At the r2SCAN level, an Ir atom occupying a Co lattice site (site 1 of 3) in PdCo6 (R-3m) (16.7% Ir) shows a D(E) averaged from about 0.4 eV below to about 0.4 eV above EF of 0.915 states/eV per atom, a spin polarization near EF of -60.94 %, a net magnetic moment of the simulation cell (spin only) of 10.29 μB and a maximum local spin moment of 2.043 μB.
At the PBEsol level, the (10-10) Ni5Pt surface (P-3m1) (8.9 Å film) shows a net magnetization of 0.61 μB per atom.
According to PBEsol+DMFT, Cl substituting for F (3-fold site) in NiF4 (P-1) (1 in 28) has a largest long-lived d-shell local moment in the paramagnetic state of 1.934 μB and a largest instantaneous d-shell moment m_inst of 1.951 μB.
At the r2SCAN+D3(BJ)-ATM level, a sheet of InSbS2Se (P2_1/m) (1 layer) shows an ionization potential (IP) of 6.01 eV.
According to PET-MAD-S 1.6 (machine-learned potential), the neutral S vacancy (4-fold site) in CuSbS2 (P-1) (32-atom cell, from the pure elements) has an E_f of 1.35 eV.
According to r2SCAN+D3(BJ)-ATM, a neutral Sc antisite on the In site (site 3 of 3) in ordered Sc0.125In0.75Ga0.125N (C2/m) (32-atom cell, from the pure elements) (remark: doubtful: it includes the strain energy of another functional's geometry) has an E_f of -4.35 eV.
According to r2SCAN, the (11-20) CuSr2O2Br surface (R-3m) (6.0 Å film) has a surface energy of 0.72 J/m².
At the r2SCAN level, Cu substituting for Ni in IrRhNi2Al4 (P4/mmm) (1 in 8) shows a ΔE_sub of 0.79 eV.
According to PBEsol, the (010) surface of BiSO3F (P21/m) (7.1 Å film) has an ionization potential (IP) of 6.28 eV.
At the PBEsol level, Mo9Nb2Ta (Immm) shows a D(E) averaged from about 0.4 eV below to about 0.4 eV above EF of 0.516 states/eV per atom, a Hill shear modulus of 113.8 GPa, an aggregate Young's modulus Y (VRH) of 297.9 GPa, a maximum zone-centre phonon frequency ω_max of the modelled cell of 260.7 cm-1, a NbMo3–TaMo3 mixing energy (Fm-3m endmembers as reference) of -0.256 meV/atom and a Poisson's ratio from the Hill-averaged bulk and shear moduli of 0.309.
According to r2SCAN, the (010) Ga4Cu2YCa surface (Amm2) (10.6 Å film) has a mean nearest-neighbour distance of 2.640 Å, a height difference between the highest and lowest nuclei in the film of 9.089 Å and a shortest nearest-neighbor distance of 2.508 Å.
According to MS0, TaIrO4 (C2/m) (remark: doubtful: it includes the strain energy of another functional's geometry) has a heat of formation of -1.80 eV/atom.
At the HSE06 level, the (10-11) Sn4Cu2Ag surface (R-3m) (7.4 Å film) shows a workfunction of 4.20 eV.
According to LDA, BiSnCuAu (P3m1) has a D(E) averaged from about 0.2 eV below to about 0.2 eV above EF of 0.444 states/eV per atom.
According to r2SCAN, the (10-10) surface of YPd2Sn (P63/mmc) (3.9 Å film) has a workfunction of 3.59 eV.
At the vdW-DF3-opt1 level, AuAg3Mg6Ba (P-6m2) (remark: doubtful: it includes the strain energy of another functional's geometry) shows a heat of formation of -0.32 eV/atom.